Computed values

1. hexagonal InGaO3 in #194, N substituting for O (3-fold site), 1 in 18: GGA-PBEsol calculated widest gap in the density of states around E_F 0.996 eV, calculated ε(lowest unoccupied) − ε(highest occupied) 0.996 eV [experiment: undoped InGaO3 (β-Ga2O3 type, C2/m): band gap = 3.3 eV (approximate)]
2. orthorhombic Rh2Sn in #62, Al substituting for Sn, 1 in 8: r²SCAN (remark: doubtful: it includes the strain energy of another functional's geometry) substitutional energy -0.91 eV
3. triclinic ordered Sb2S0.5Te2.5 in #1, neutral S-on-Te antisite (site 4 of 5), 30-atom cell, from the pure elements: PET-MAD-S 1.6+D3(BJ) (machine-learned potential) formation energy -0.11 eV
4. monoclinic Hf2Sn2S3TeSe4 in #6: revPBE (remark: doubtful: it includes the strain energy of another functional's geometry) formation energy -0.78 eV atom⁻¹
5. monoclinic Ni2Cu3 in #12: PW91 net spin moment 0.00 μ_B/atom
6. monoclinic BiSbSeTe2 in #8: r²SCAN+D3(BJ) calculated widest gap in the density of states around E_F 0.224 eV, calculated ε(lowest unoccupied) − ε(highest occupied) 0.224 eV
7. rhombohedral NbMn (10-10) surface in #166, 5.2 Å film: LDA (remark: doubtful) WF 4.17 eV
8. tetragonal Ba2ZrPbO6 in #87, N substituting for O (4-fold site), 16.7% N: r²SCAN (remark: doubtful) maximum local spin moment 0.610 Bohr magnetons
9. B2 CoTi (110) surface, 8.4 Å film: GGA-PBE surface formation energy 1.83 J/m²
10. hexagonal Hf3P2Se3 in #189: PET-OMat-S (machine-learned potential) formation energy -0.88 eV atom⁻¹
11. trigonal ordered Hg0.5Zn0.5S in #156: GGA-PBEsol a 3.948 Å, unit cell dimension c 6.580 Å, volumetric mass density 6.173 g/cm3, average nearest-neighbor distance 2.378 Å, smallest interatomic separation 2.311 Å
12. InGaS2 in R3m, sheet, 2 layers: PBE+D3(BJ) calculated minimum vertical band gap 1.484 eV
13. orthorhombic ordered Ge0.5Si0.5O2 (010) surface in #65, 12.2 Å film: r²SCAN+D3(BJ) ionisation energy 8.12 eV
14. monoclinic ordered Sb2Se1.5Te1.5 in #12: PET-OMAD-S (machine-learned potential) (remark: without LO-TO splitting) highest-frequency Γ mode without LO–TO splitting 180 cm^-1
15. monoclinic zinc tungsten oxide (001) surface, 10.0 Å film: GGA-PBE average nearest-neighbor distance 1.838 Å, separation of the film's two opposite outermost atomic planes 9.616 Å, smallest interatomic separation 1.790 Å
16. hexagonal Tl2VCS (11-20) surface in #187, 6.9 Å film: GGA-PBEsol net spin moment 0.19 μ_B/atom
17. monoclinic Nb2W2CN3 in #6, neutral interstitial H, 24-atom cell, from the pure elements: GGA-PBEsol formation energy 1.23 eV
18. Cu2InAlO4 in P-3m1, neutral Al-on-Cu antisite, 32-atom cell: GGA-PBE (remark: doubtful) calculated widest gap in the density of states around E_F 0.400 eV
19. Ga2AlP3 in Cm, Te substituting for P (next to 1 Al and 3 Ga), 1 in 15: GGA-PBE a 6.796 Å, cell length b 11.79 Å, unit cell dimension c 3.925 Å, average of the 4 shortest interatomic distances from the doping site 2.696 Å, relative variation of the volume per atom 2.385 %
20. orthorhombic NbMo3S8 in #25, neutral Nb-on-Mo antisite (site 3 of 3), 24-atom cell: LDA (remark: doubtful) DOS within ~0.4 eV of E_F 0.364 states/eV per atom
21. monoclinic calcium diantimonide in #11, neutral missing Ca atom, 24-atom cell: PW91 DOS within ~0.4 eV of E_F 0.290 states/eV per atom
22. rhombohedral MgNi4S6 in #148: LDA calculated VBM–CBM gap 0.00 eV
23. trigonal KZnLaH6 in #156, neutral missing La atom, 54-atom cell, from the pure elements: GGA-PBE (remark: doubtful: it includes the strain energy of another functional's geometry) formation energy 6.02 eV
24. monoclinic Ge2BiSbTe5 (010) surface in #8, 6.0 Å film: GGA-PBEsol average nearest-neighbor distance 2.783 Å, separation of the film's two opposite outermost atomic planes 3.547 Å, smallest interatomic separation 2.703 Å